Computed values

formula & space group & method & remark & result \\
\hline
orthorhombic TaOsTe$_4$ & No. 31 & r2SCAN+rVV10 & - & number of 5d electrons per osmium atom in filled states 7.1; centroid of the occupied Os 5d PDOS (E$_F$ = 0) -2.77 eV; number of 5d electrons per tantalum atom in filled states 4.0; centroid of the occupied Ta 5d PDOS (E$_F$ = 0) -2.69 eV; number of 5s electrons per tellurium atom in filled states 1.8; centroid of the occupied Te 5s PDOS (E$_F$ = 0) -11.46 eV \\
cubic Cu$_3$In$_7$ & No. 229 & DFT (r2SCAN) & - & bulk modulus B$_0$ 65 GPa \\
Tl3(SeO4)F & P-43m & DFT (r2SCAN) & - & avg. Bader vol. (Tl) 30.3 Å^3; avg. Bader vol. (Se) 8.8 Å^3; avg. Bader vol. (O) 17.2 Å^3; avg. Bader vol. (F) 15.6 Å^3 \\
monoclinic KCuRhBr$_6$ & No. 5 & r2SCAN+U+rVV10 & - & calculated E$_g$^dir 0.56 eV \\
tetragonal LaUO$_2$I$_2$ & No. 99 & r2SCAN+rVV10 & - & formation enthalpy -2.79 eV/atom \\
rhombohedral La$_2$GeAt$_2$ & No. 166 & r2SCAN+rVV10 & - & number of 4p electrons per germanium atom in filled states 3.3; centroid of the occupied Ge 4p PDOS (E$_{VBM}$ = 0) -0.53 eV; number of 6p electrons per astatine atom in filled states 5.2; centroid of the occupied At 6p PDOS (E$_{VBM}$ = 0) -2.72 eV \\
trigonal La$_3$MgIn$_2$ & No. 164 & DFT (r2SCAN) & - & imaginary part of the interband dielectric function at 3 eV 11; imaginary part of the interband dielectric function at 5 eV 5.3 \\
tetragonal Tl$_2$BaTa$_2$O$_7$ & No. 139 & DFT (r2SCAN) & - & number of 6s electrons per thallium atom in filled states 1.8; centroid of the occupied Tl 6s PDOS (E$_{VBM}$ = 0) -3.29 eV; number of 6p electrons per thallium atom in filled states 0.6; centroid of the occupied Tl 6p PDOS (E$_{VBM}$ = 0) -3.30 eV; number of 5p electrons per barium atom in filled states 5.9; centroid of the occupied Ba 5p PDOS (E$_{VBM}$ = 0) -10.40 eV \\
tetragonal Sr$_2$HfO$_4$ & No. 142 & DFT (r2SCAN) & - & electron mass m* in the basal (ab) plane 0.39 m_0; effective electron mass in the c direction 0.57 m_0 \\
K3La2NpS6 & C2/m & hybrid DFT (HSE06) & - & calculated E$_g$^dir 2.12 eV \\
orthorhombic LuFeC$_2$ & No. 38 & DFT (r2SCAN) & - & D(E$_F$) 0.41 per eV per atom \\
TbSF & P4/nmm & DFT (r2SCAN) & - & second-order elastic constant C$_{11}$ 197 GPa; second-order elastic constant C$_{12}$ 78.6 GPa; second-order elastic constant C$_{13}$ 81.3 GPa; second-order elastic constant C$_{33}$ 180 GPa; second-order elastic constant C$_{44}$ 62.1 GPa; second-order elastic constant C$_{66}$ 82.3 GPa \\
monoclinic AcFe$_2$RhO$_6$(O$_2$) & No. 10 & r2SCAN+U & - & first-neighbor distance r(O–O) 1.35 Å; distance between the nearest iron and oxygen atoms 1.85 Å; distance between the nearest rhodium and oxygen atoms 1.96 Å; distance between the nearest actinium and oxygen atoms 2.51 Å \\
tetragonal Pt$_2$CuSn & No. 139 & DFT (r2SCAN) & metallic, and in good metals electrons carry most of the heat & ratio of bulk modulus to shear modulus 3.39; longitudinal acoustic velocity 4.22 km s⁻¹; shear sound velocity 1.94 km s⁻¹; mean acoustic wave velocity 2.19 km s⁻¹; Debye temperature (Θ$_D$) 261 K; minimal lattice thermal conductivity (k$_{min}$) 0.72 W/m-K \\
orthorhombic Eu$_2$SnO$_4$ & No. 55 & DFT (r2SCAN) & - & plasma frequency 1.35 eV; Fermi velocity v$_F$ (rms) 1.29 ×10⁵ m/s; bulk resistivity × electron mean free path 92.6 ×10⁻¹⁶ Ω m²; lowest plasma frequency ω$_p$ 1.12 eV; Drude plasma energy (maximum over directions) 1.63 eV; ρλ product along the best axis 79.1 ×10⁻¹⁶ Ω m² \\
tetragonal CaAg$_2$Ge$_2$ & No. 129 & DFT (r2SCAN) & - & CIE L* 77; a* (CIELAB colour) 12; b* 16; CIELAB chroma 20 \\